Computed values

Pd12Zr3Sc [P4/mmm], point defect Co(Pd) (site 4 of 5), 1 out of 24
functional: PET-OMat-S (machine-learned potential)
substitution energy: 1.23 eV

zinc blende ZnS, point defect Te(Zn), 1 out of 16
functional: PET-OMat-S (machine-learned potential)
substitution energy: 3.71 eV

zinc blende gallium phosphide [F-43m], point defect Ru(Ga), 1 out of 27
functional: PET-OMat-S (machine-learned potential)
substitution energy: 1.92 eV

Ta2CuAl5 [P4/mmm], Au substituting for Cu, 1 in 4
functional: MACE-MPA-0 (machine-learned potential)
substitution energy: 0.21 eV

ZnCd2Se3 [Imm2], point defect Cu(Cd), 1 out of 10
functional: r2SCAN
substitution energy: 1.73 eV

Al2In3P3Sb2 [Cm], point defect Ge(P) (site 3 of 3), 1 out of 9
functional: LDA
remark: doubtful: it includes the strain energy of another functional's geometry
substitution energy: 1.25 eV

PtCoIr2 [P4mm], point defect Al(Co), 1 out of 8
functional: SevenNet-l3i5 (machine-learned potential)
substitution energy: -1.89 eV

BiOsBa2O6 [R-3], point defect S(O), 1 out of 18
functional: r2SCAN
remark: not the ground state; doubtful: two programs disagree under PBEsol
substitution energy: 2.48 eV